Simulation summary

## In3Al2N5 (I-4m2), neutral Al vacancy, 50-atom cell
r²SCAN results
average outward movement of the atoms coordinating the defect site: 0.462 angstrom
largest displacement of a host atom: 0.465 angstrom

## Ra2ZrO4 (I4/mmm, no. 139), neutral zirconium vacancy, 35-atom cell
r²SCAN results
average outward movement of the atoms coordinating the defect site: 0.226 angstrom
largest displacement of a host atom: 0.406 angstrom

## Ba2Ag3InAl4 (P-4m2, no. 115), neutral aluminum vacancy (site 3 of 3), 30-atom cell
r²SCAN results
average outward movement of the atoms coordinating the defect site: 0.100 angstrom
largest displacement of a host atom: 0.638 angstrom

## NaLuPd6O8 (Pm-3), neutral Na-on-Pd antisite, 32-atom cell
r²SCAN results
average outward movement of the atoms coordinating the defect site: 0.105 angstrom
largest displacement of a host atom: 0.108 angstrom